Computed values

With PBEsol, we obtain for Pd2SrBaP2 in P-3m1, #164 a resistivity at 300 K of 36.0 μΩ cm.
Calculations on Cd4Zn2SeTe5 in P3m1, #156 (+1.5% (0001) biaxial strain) with r2SCAN yield a lowest optical phonon at the zone centre (negative if imaginary) of 20.88 cm⁻¹.
Calculations on In2Au2Sn in P-3m1 with PBEsol yield an energy of formation of -0.15 eV per atom.
Calculations on TiPt2S2Se4 in P3m1 (-1% biaxial strain in the (0001) plane) with HSE06+D3(BJ) yield a volume of 19.1 Å³ per atom.
With r2SCAN, we obtain for In2CuAgTe4 in I-42m, #121 a lattice constant a of 6.371 Å, a lattice constant c of 12.66 Å, a density of 5.892 g/cm³ and a mean distance to the nearest neighbour of 2.667 Å.
Calculations on CuCoW in Imm2, #44 (in the WCoPt lattice) with HSE06 yield a calculated band gap of 0.00 eV.
Calculations on InZrSc2 in P4/mmm, #123 with MACE-MPA-0 (machine-learned potential) yield a volume of 23.2 Å³ per atom.
Calculations on GeSiC2 in P-6m2 with GFN1-xTB (tight binding) (remark: doubtful: it relaxed to a cell whose proportions differ from the given one's by over 8%) yield a volume of 18.2 Å³ per atom.
Calculations on PdIrBaO6 in P312, #149 with MACE-MPA-0 (machine-learned potential) yield an energy of formation of -1.28 eV per atom.
Calculations on Pb2Sn2Se2TeS in Pmm2 with PBEsol yield an energy of formation of -0.43 eV per atom.
With Hartree-Fock, we obtain for B2PAs in P-4m2, #115 (shear strain of +1.5% between the [100] and [001] directions) a calculated band gap of 7.41 eV.
Calculations on KAgF2 in P63/mmc (+3% biaxial strain in the (11-20) plane) with r2SCAN yield a lattice constant a of 3.567 Å, a lattice constant c of 12.59 Å, a density of 4.592 g/cm³, a mean distance to the nearest neighbour of 2.542 Å, a shortest distance from F to its first shell of neighbours of 2.522 Å and a longest distance from F to its first shell of neighbours of 3.013 Å.